Simulation summary

* trigonal Na2SSe3Ta2 (P3m1, No. 156), biaxially strained by -2% in the (0001) plane: r2SCAN calculated minimum direct band gap 1.495 eV
* trigonal HfMo3N6W2 (P3m1, No. 156): SG4 DOS within ~0.4 eV of EF 0.397 states/eV per atom
* chalcopyrite AgAlSe2 (I-42d): HSE12 calculated minimum direct band gap 2.598 eV, hole eff. mass (directional harmonic avg.) 0.494 mₑ; vs measured: band gap = 2.55 eV (chalcopyrite)
* orthorhombic O3PbSi (Pmmn, No. 59): HSE06+BSE optical reflectance for 589 nm light 14.66 %, index of refraction n for 589 nm light 2.241; vs measured: O3PbSi (monoclinic): refractive index = 1.961 (at 589 nm, single value)
* cubic AlNbNi4 (F-43m, No. 216): PET-OMat-S (machine-learned potential) modulus of rigidity (Hill average) 75.58 GPa, Young's modulus (Voigt–Reuss–Hill average) 201.0 GPa, stiffness matrix element C11 265.9 GPa, stiffness matrix element C12 161.9 GPa, stiffness matrix element C44 97.14 GPa, νH 0.330
* hexagonal AgMnS2 (P6_3/mmc, No. 194): MACE-MPA-0 (machine-learned potential) stiffness matrix element C44 14.25 GPa, νH 0.279, isotropic aggregate VP 3.711 km s⁻¹, transverse acoustic velocity vT in polycrystalline form 2.054 km s⁻¹, ΘD (elastic) 258.5 K
* Mg2LaNbO6 (C2/m): r2SCAN calculated electronic band gap 3.48 eV
* NaIrS2 (P-3m1): MACE-MPA-0+D3(BJ) (machine-learned potential) bulk modulus 61 GPa
* cubic HfPd4Zn (F-43m, No. 216): OFR2 formation energy from the elements -0.37 eV per atom
* rhombohedral LuOSi (R-3m, No. 166), +3.38% [11-20]/[1-100] shear strain: LAK calculated minimum direct band gap 1.413 eV
* Cu2MnGeSe4 (Pmn21): PBEsol+DMFT maximum dynamically screened moment of a d shell in the paramagnetic state 4.794 Bohr magnetons, largest unscreened (instantaneous) d-shell local moment 4.816 Bohr magnetons
* tetragonal MnNNi2Pt (P4/mmm, No. 123), UUD spin structure: N12 DOS within ~0.4 eV of EF 0.939 states/eV per atom, spin polarisation in the vicinity of the Fermi level -0.61 %, maximum local spin moment 2.878 Bohr magnetons, energy difference ΔE with respect to the FM-initialised solution -38.30 meV per Mn atom
* C15 HfW2 (Fd-3m): LDA νH 0.332, isotropic aggregate VP 4.653 km s⁻¹, transverse acoustic velocity vT in polycrystalline form 2.331 km s⁻¹, ΘD (elastic) 299.9 K
* Sc4Bi3S (Cmmm): BEEF-vdW volume per atom 25.4 Å³ per atom
* orthorhombic Ge2Ni3RuSi2 (Amm2, No. 38), under uniaxial strain of +2% in the [010] direction, other dimensions fixed: r2SCAN DOS within ~0.2 eV of EF 0.185 states/eV per atom, energy relative to the unstrained structure 3.115 meV/atom, σ_uniaxial (tensile > 0) 4.221 GPa
* tetragonal BaCLa (P4/nmm, No. 129), constrained to the BaLaO lattice: MS-B86bl DOS within ~0.2 eV of EF 1.032 states/eV per atom
* trigonal Nb2SSe3 (P3m1, No. 156): rev-vdW-DF2 bulk modulus 47 GPa
* cubic Si3U (Pm-3m, No. 221), biaxially strained by +1.5% in the (001) plane: PBEsol (remark: without LO-TO splitting) top zone-centre optical mode 322 cm^-1
* rhombohedral Au3InMg4 (R-3m, No. 166): mBEEF DOS within ~0.2 eV of EF 0.257 states/eV per atom
* hexagonal C2P2Ti3V (P-6m2, No. 187), P-6m2-type order, 20% pairs of dissimilar atoms: PBEsol isotropic aggregate VP 8.708 km s⁻¹, transverse acoustic velocity vT in polycrystalline form 4.978 km s⁻¹, ΘD (elastic) 722.8 K
* tetragonal Ba5LiZn4 (P4/mmm, No. 123): PET-MAD-S 1.6 (machine-learned potential) modulus of rigidity (Hill average) 11.87 GPa, Young's modulus (Voigt–Reuss–Hill average) 29.61 GPa, stiffness matrix element C11 34.62 GPa, stiffness matrix element C12 11.88 GPa, stiffness matrix element C13 13.34 GPa, stiffness matrix element C33 29.50 GPa
* CS2 (Cmce): HSE06+D3 volume per atom 29.5 Å³ per atom
* tetragonal Br5Cs2In (P4/mmm, No. 123), constrained to the Cs2InCl5 lattice: r2SCAN+SOC electron band mass 0.43 mₑ
* orthorhombic BiGaO4 (Cmmm, No. 65): AM05 (remark: doubtful: it includes the strain energy of another functional's geometry) formation energy from the elements -1.14 eV per atom